Calculated properties

individual W adatom on Ru(0001) in the presence of 0.25 ML of coadsorbed Cl by r2SCAN+rVV10 (remark: it has partly or wholly broken a bond of the surface; the slab's magnetism may be an artefact; the added element's arrangement is assumed) → shortest distance to an Cl atom at the transition state of the lowest-barrier hop 2.26 Å, h_TS of the easiest hop (zero at the clean surface's outermost atom) -0.01 Å, q_Bader at the saddle point of the easiest hop 1.33 e, unsigned Hirshfeld spin moment of the adatom in the transition state for the easiest hop 0.00 μ_B
isolated Mn_ad on Cl:Si(100)-(2×1) (one Si–Cl bond per dimer atom) by r2SCAN+rVV10 (remark: the adatom is metastable, as it's lower once it enters or rearranges the surface; may depend on the cell and k-mesh) → d(ad–Cl), shortest, most stable site 2.70 Å, Δz from the clean surface's topmost atom, at the most stable binding site -1.03 Å, net Bader charge at the lowest-energy adsorption site 1.07 e, absolute Hirshfeld spin moment of the adatom at its most stable site 4.88 μ_B